Calculations on the etch step (*O)3SiF + HCl(g) → (*O)2SiClF + *OH (HCl breaking the Si-O back bond) on amorphous SiO2 with 4.1 OH per nm² (at a site where one Si atom starts bonded to F at 1.58, O at 1.60, O at 1.61, O at 1.63 Å, 1.45 nm² cell) with ωB97M-V//r²SCAN+rVV10 with a CCSD(T) cluster correction (remark: r2SCAN+rVV10 missed its lab check on barriers; one patch of a glass that a learned potential made; one site of one small amorphous model; the reference surface relaxed to a lower form; the surface is metastable, as it has a lower form) yield an activation energy from the adsorbed state of 1.47 eV, a ΔETS (relative to the separated reactants) of 1.21 eV and a barrier height for the reverse reaction of 1.82 eV.
Calculations on the reaction SiH2Cl* → SiHCl* + H* (decomposition of an adsorbed fragment; the group's H moves to a surface Si atom that is bonded to its site, and its Si atom bonds to a surface Si atom that is bonded to its site) at neighbouring atoms of two dimers in one row (Si-SiH2Cl and Si-Cl) on clean Si(001)-(2×1) apart from the reaction site (surface cell area 2.36 nm²) with r²SCAN+rVV10 (remark: this method missed its lab check on barriers; a bare dimer is flat rather than buckled in some state) yield an activation barrier of 0.67 eV and a reverse activation barrier Ea(rev) of 0.83 eV.